First-principles data

* wurtzite GaN [P63mc], interstitial N next to interstitial N, charge +1, spin 1/2, about C1 symmetry, nucleus: Ga with 4 N at 1.93 to 1.94 Å, 2.72 Å from the atom with the most spin: DD-PBE0 on HSE06 geometries (remark: the isotropic part lacks core polarization) ⁶⁹Ga isotropic hyperfine coupling 56.2 MHz, b(⁶⁹Ga) (axial hf term, A∥ = a + 2b) 3.86 MHz